PBE0-D3(BJ)/SMD//B3LYP-D4 with 12 explicit outer waters gives the aqueous half-reaction [Cu(C2O4)2(H2O)]²⁻ + e⁻ ⇌ [Cu(C2O4)2]³⁻ + H2O (ligand, in any protonation state: oxalate) (remark: the method's mean absolute error on like measurements is 0.19 V) a standard reduction potential vs SHE of -0.41 V.